According to rev-vdW-DF2//r²SCAN+rVV10, the etch step (*O)3Si(OH) + HCl(g) → (*O)2SiCl(OH) + *OH (HCl breaking the Si-O back bond) on amorphous SiO2 with 1.4 free OH per nm² (at the Si that starts bonded to O at 1.62, O at 1.63, O at 1.65 and O at 1.66 Å, whose 1.66 Å bond breaks, 1.45 nm² cell) (remark: r2SCAN+rVV10 missed its lab check on barriers; one patch of a glass that a learned potential made; one site of one small amorphous model; the surface is metastable, as it has a lower form) has an activation barrier relative to the adsorbed reactants of 0.84 eV, a barrier height relative to the separated reactants of 0.47 eV and a ΔE‡_rev of 1.64 eV.

At the HSE06-D3(BJ)//r²SCAN+rVV10 with a ωB97M-V cluster correction level, the etch step (*N)2(*NH)SiH + HF(g) → (*N)2SiHF···*NH2 (HF adding across the Si-N back bond (to *NH)) on Si-H/NH-terminated β-Si₃N₄(0001) at 6.0 and 6.0 nm⁻² respectively (1.50 nm² cell) (remark: r2SCAN+rVV10 missed its lab check on barriers) shows an activation barrier relative to the adsorbed reactants of 1.16 eV, a barrier height relative to the separated reactants of 0.70 eV and a ΔE‡_rev of 0.65 eV.

At the rev-vdW-DF2//r²SCAN+rVV10 level, the etch step (*Ge)GeH2Cl + H2O(g) → *GeH + GeH2Cl(OH)(g) (H2O breaking the last Ge-Ge back bond) on Ge(111) with a monolayer of H (one on each outermost Ge atom) (1.25 nm² cell) (remark: r2SCAN+rVV10 missed its lab check on barriers) shows an activation barrier relative to the adsorbed reactants of 1.51 eV, a barrier height relative to the separated reactants of 1.29 eV and a ΔE‡_rev (adsorbed products → TS) of 1.02 eV.

At the HSE06-D3(BJ)//r²SCAN+rVV10 level, the etch step CF3(g) → CF3 (on the site's neighbour Si), with none of the surface's bonds parted (the first reaction of CF3• near the Si-Si back bond of (*Si)2(*SiF)SiF) on F-terminated Si(100)-(2×1) (one F per dimer atom) (1.18 nm² cell) (remark: this method missed its lab check on barriers; another bond may react more easily; semilocal DFT tends to lower or remove radicals' barriers) shows an activation barrier relative to the adsorbed reactants of 0.47 eV, a barrier height relative to the separated reactants of 0.30 eV, a ΔE‡_rev of 0.26 eV and an overall energy barrier (largest rise from any state to a later one) of 0.47 eV.